| Formula | Space group | System | Method | Remark | Conduction band minimum below the vacuum level [eV] | measured |
|---|---|---|---|---|---|---|
| monoclinic ZrO₂ | - | (001) surface plane, 8.0 Å slab | PBE0@PBE | - | 2.2 | ZrO2 (phase not stated): electron affinity = 2.07 eV |
| wurtzite InSb | - | (11-20) surface plane, 4.7 Å slab | DFT-PBE | - | 3.6 | InSb (zincblende, F-43m): electron affinity = 4.59 eV (298 K) |
| Zn₂SeTe | P3m1 | (11-20) surface plane, 6.2 Å slab | DFT-PBEsol | - | 3.5 | - |
| Ga₂PAs | P3m1 | (11-20) surface plane, 7.8 Å slab | DFT-PBEsol | - | 3.9 | - |
| InGaSe₂ | R3m | two-dimensional structure, 1 ML | DFT-r2SCAN | doubtful | 4.3 | - |
| AlN | - | (11-20)-oriented slab, thickness ≈ 11 Å | DFT-PBE | - | 2.8 | - |
| W₂MoS₅Se | Cm | two-dimensional structure, 2L | PBE+D3(BJ) | doubtful | 4.2 | - |
| InAlN₂ | - | (010)-oriented slab, with a thickness of about 12 Å, orientation given in the ordered crystal's own axes | DFT-PBE | - | 4.1 | - |
| CaBiS₂F | P4/nmm | two-dimensional structure, 2L | DFT (LDA) | doubtful: the k-points may have missed a band edge, or a crossing of bands | 4.8 | - |
| Al₂PSb | R3m | (11-20) surface plane, 8.3 Å slab | PBE0@PBE | - | 3.6 | - |
| zinc-blende SiGe | F-43m | (110) surface plane, film thickness: 6.0 Å, termination: H | DFT (LDA) | - | 3.0 | - |
| Si₅GeAs₃P₃ | - | two-dimensional structure | PBE0@PBE | - | 3.2 | - |
| ScAlO3 perovskite | Pnma | (001) surface, 9.9 Å film | DFT-PBEsol | - | 2.9 | - |
| PbBrI | R3m | two-dimensional structure, 2L | vdW-DF-cx | doubtful | 4.4 | - |
| In2Ga2AlP5 | R3m | (11-20) surface, 7.9 Å film | DFT-r2SCAN | - | 4.0 | - |
| MgZnO₂ | R3m | (11-20) surface plane, 8.2 Å slab | DFT-PBEsol | - | 3.3 | - |